{"formula": "tetragonal Ca2TiPd3Sb4", "sg": "P-4m2", "case": "neutral Sb on the Pd site (Sb_Pd) (4-fold site), 30-atom simulation cell", "xc": "PBEsol+DMFT", "maximum long-time d-shell magnetic moment in the paramagnetic phase [μ_B]": 0.315, "largest instantaneous d-shell moment m_inst [μ_B]": 1.692}